Calculations on the band of the bend of OH bonded to Mo (mixed with the torsion of OH bonded to Mo; the lower in wavenumber of 2 such; one mode per cell) at the reacting site after the step O-MoCl3(OH)* + H2O → O-MoCl2(OH)2* + HCl (earlier: MoCl5 binds at O-H and loses Cl as HCl, then H2O replaces the grafted group's Cl with OH, releasing HCl) on α-cristobalite SiO2(101) surface with 4.9 single silanol groups per nm² (cell area 1.6 nm²) with r2SCAN+rVV10 (remark: not checked against measurements; the product may have lower forms) yield an infrared intensity (per cell, field normal to the surface) of 0.4 km/mol.